Calculated properties

Within r²SCAN+rVV10, the (001) surface plane of orthorhombic V2WSi6 (C222) (thickness t = 6.4 Å) is found to have a density of states within about 0.2 eV of the Fermi level of 0.875 states/eV per atom.
Within MACE-MPA-0 (machine-learned potential), tetragonal FeRh2Ge (I4/mmm) is found to have a lowest optical phonon at the zone centre (negative if imaginary) of 101.1 cm⁻¹.
Neutral hydrogen in an interstitial position (H_i) in trigonal Pd2AuTe6 (P-31m) (supercell size: 27 atoms, reference: pure elements) was studied in PBEsol, where its formation energy equals 0.84 eV.
monoclinic Li6S2Se (C2/m) was studied in DD-PBE0, where its theoretical widest gap near the Fermi level equals 4.692 eV and its theoretical gap between filled and empty levels equals 4.692 eV.
The (110) surface of PtGe2 (Pnnm) (8.5 Å film) was studied in PBEsol, where its surface energy equals 1.11 J/m².
Within LDA, the (100) surface of MgY2Cu2 (P4/mbm) (11.4 Å film) is found to have a work function of 3.39 eV.
Within r²SCAN+rVV10, the (11-20) surface plane of hexagonal FrPbCO3F (P-6m2) (thickness t = 13.5 Å) (remark: doubtful: the cells may differ in a second way, such as a distortion that only some of them made, so their differences needn't come from the stated change) is found to have a surface energy of 0.34 J/m².
Substitutional sulfur on the oxygen site (S_O) (site 1 of 3) in monoclinic La2Si2O7 (C2/m) (1 out of 21) was studied in HLE16, where its theoretical widest gap near the Fermi level equals 1.530 eV and its theoretical gap between filled and empty levels equals 1.530 eV.
The (010) surface plane of orthorhombic RuPdGeSi (Pmn2_1) (thickness t = 11.3 Å) was studied in r2SCAN (remark: doubtful), where its work function equals 4.78 eV.
InAl4Sb5 (I-4) was studied in r2SCAN (remark: doubtful: it includes the strain energy of another functional's geometry), where its formation energy equals -0.25 eV per atom.
Within r2SCAN, the (001) surface plane of monoclinic MnAu2Ag6 (C2/m) (thickness t = 6.0 Å) is found to have a surface energy of 1.01 J/m².
The (101) surface plane of tetragonal Tl2MnCl2Br4 (I4/mmm) (thickness t = 11.4 Å) was studied in HSE06, where its net magnetic moment equals 0.33 μB per atom.
Within r2SCAN, the (010) surface plane of monoclinic Hf5Zr2N2 (C2/m) (thickness t = 8.8 Å) is found to have a mean distance to the nearest neighbour of 2.222 Å, a distance between the film's outermost nuclei of 7.082 Å and a shortest distance between two atoms of 2.157 Å.
Within LDA, orthorhombic SbPS4 (C222_1) is found to have a hole mass (harmonic mean over directions) of 0.923 m_e.
The (010) surface plane of orthorhombic MgHg2Te3 (Imm2) (thickness t = 20.6 Å) was studied in HSE06, where its theoretical band gap equals 1.33 eV.
Within r2SCAN, a neutral Ga vacancy (site 3 of 3) in In2Ga3Al2Sb7 (Imm2) (28-atom cell) is found to have a mean outward shift of the defect site's first shell of neighbours of -0.187 Å and a largest shift of a host atom of 0.253 Å.
Within HISS, substitutional nitrogen on the oxygen site (N_O) (site 5 of 5) in triclinic Li4TeO5 (P-1) (1 out of 20) is found to have a theoretical widest gap near the Fermi level of 4.110 eV, a theoretical gap between filled and empty levels of 4.110 eV, a net spin moment of the cell of 1 μB and a largest spin moment on one atom of 0.714 μB.
Substitutional gold on the palladium site (Au_Pd) in tetragonal RhPdGa (I4mm) (1 out of 9) was studied in SevenNet-l3i5 (machine-learned potential) (remark: doubtful: it relaxed to a cell whose proportions differ from the given one's by over 8%), where its substitution energy equals 0.16 eV.
Within PBEsol, the (001) surface plane of cubic PbF3 (Fm-3m) (thickness t = 13.5 Å) is found to have an electron affinity of 6.56 eV.
RuCo2Cu (I-4m2) was studied in PBEsol (remark: doubtful), where its density of states within about 0.4 eV of the Fermi level equals 1.470 states/eV per atom, its spin polarisation near the Fermi level equals -3.30 % and its largest spin moment on one atom equals 0.774 μB.
Neutral interstitial palladium (Pd_i) in monoclinic PdNb2S6 (C2/m) (supercell size: 27 atoms, reference: pure elements) was studied in rVV10, where its formation energy equals 0.05 eV.
trigonal Hf3Zr6Ti3Fe2Se4 (P31m) was studied in PET-OMat-S (machine-learned potential), where its formation energy equals -0.58 eV per atom.
Substitutional titanium on the hafnium site (Ti_Hf) in trigonal YHfB4 (P-3m1) (1 out of 9) was studied in r2SCAN, where its density of states within about 0.4 eV of the Fermi level equals 0.218 states/eV per atom.
The (10-11) surface plane of hexagonal YCr6Ge6 (P6/mmm) (thickness t = 7.7 Å) was studied in r2SCAN (remark: doubtful), where its density of states within about 0.2 eV of the Fermi level equals 0.528 states/eV per atom, its spin polarisation near the Fermi level equals -8.40 % and its largest spin moment on one atom equals 3.312 μB.
Within r2SCAN, the (001) surface of CaZnO2 (Pnma) (5.3 Å film) is found to have a surface energy of 1.03 J/m².
Within PBEsol, a neutral vacant tellurium site (Va_Te) in cubic Ca4Te3Se (Pm-3m) (supercell size: 32 atoms, reference: pure elements) is found to have a formation energy of 3.91 eV.
The (10-10) surface plane of rhombohedral RhCo2NiAl4 (R-3m) (thickness t = 3.5 Å) was studied in PBEsol, where its theoretical band gap equals 0.00 eV.
Within rev-vdW-DF2, the (010) surface plane of orthorhombic TaNbMoP3 (Amm2) (thickness t = 9.8 Å) (remark: doubtful: it includes the strain energy of another functional's geometry) is found to have a surface energy of 2.70 J/m².
The (001) surface plane of orthorhombic Pb5SSe2Te2 (Immm) (thickness t = 11.0 Å) was studied in HSE06, where its surface energy equals 0.49 J/m².
Within r²SCAN+SOC, tetragonal MgRhZn (I4mm) is found to have a density of states within about 0.4 eV of the Fermi level of 0.272 states/eV per atom.
monoclinic Ge7SbSi16 (Pm) (middle dopant–dopant configuration) was studied in HSE06, where its theoretical widest gap near the Fermi level equals 0.594 eV and its theoretical gap between filled and empty levels equals 0.000 eV.
Within HSE06, Cd4Zn2Se3STe2 (Cm) is found to have a theoretical band gap of 0.73 eV.